Computed values

formula; method; remark; log10 of the upper-bound first-order rate constant (s⁻¹) in the high-pressure limit at 200 °C; log10 of the upper-bound first-order rate constant (s⁻¹) in the high-pressure limit at 300 °C; log10 of the upper-bound first-order rate constant (s⁻¹) in the high-pressure limit at 400 °C
gas-phase reaction Mo(PF3)5 → Mo(PF3)4 + PF3; a collision-limit estimate on CCSD(T)//PBE0-D3(BJ); not checked against measurements; 0.3; 3.5; 5.7